CaC2-III; GGA-PBEsol; shortest interatomic distance involving Ca: 2.541 Å